[r2SCAN] TaO(PO₄) (Cc): max. k_t² = 32.0 %, largest d33 over all crystal orientations = 56.9 pC/N, maximum longitudinal piezoelectric constant e33 = 11.67 C/m2, maximum effective transverse piezoelectric coefficient e31,f = 6.31 C/m2, g33,max = 32.8 mV m/N, maximum piezoelectric energy-harvesting FOM (e31,f)²/(ε_0ε_r) = 30.2 GPa